First-principles data

trigonal As1 B3 P1 Sb1 (P3m1), pressurized to 8 GPa; r2SCAN meta-GGA; volume: 13.7 Å³/atom
tetragonal Ag1 Ti1 Zr1 (I4mm); r2SCAN meta-GGA; lowest optical phonon at the zone centre (negative if imaginary): 122.1 cm⁻¹
rhombohedral C5 Mo2 Si3 (R3m), (0001) plane strained biaxially by +2%, remaining dimensions unchanged; GGA-PBEsol; density of states within about 0.2 eV of the Fermi level: 0.363 states/eV per atom; energy relative to the unstrained cell: 13.99 meV/atom; mean in-plane stress, positive in tension: 9.539 GPa
Sn2SiGe2 (R3m), at 6 GPa; r2SCAN meta-GGA (remark: without LO-TO splitting); top optical phonon: 402 cm-1
As2O2Se (I4/mmm); GGA-PBEsol (remark: without LO-TO splitting); top optical phonon: 454 cm-1
TaTiSi (P-62m), on the lattice of ZrTiSi; HSE06 hybrid DFT; density of states within about 0.2 eV of the Fermi level: 0.476 states/eV per atom
rhombohedral Ca2 Pd3 Zn1 (R-3m); GGA-PBEsol; elastic constant C33: 166.3 GPa; elastic constant C44: 28.94 GPa; Drude plasma energy (mean over directions): 4.256 eV; Drude plasma energy (in the basal plane): 3.806 eV; Drude plasma energy (along c): 5.036 eV; resistivity times mean free path, ρλ (mean over directions): 18.02 10⁻¹⁶ Ω m²
Hf2TaSe3Te3 (P3m1); rVV10; elastic constant C33: 45.96 GPa; elastic constant C44: 13.26 GPa; Poisson's ratio (Hill average): 0.238
trigonal As1 Ga1 Sr1 (P3m1); GGA-PBEsol (remark: doubtful: the gap is so narrow that the bands may be inverted); hole mass (harmonic mean over directions): 0.266 m_e
rhombohedral Au2 Bi1 Cl6 Tl1 (R-3); SG4; mean electronic relative permittivity: 4.562; long-wavelength refractive index (mean over directions): 2.136
tetragonal Al2 C1 O1 (I-42d); mBEEF; mean electron mass: 0.38 m_e
cubic Al1 Cl6 Na1 Rb2 (Fm-3m); G0W0+BSE; median energy of the optical transitions: 11.22 eV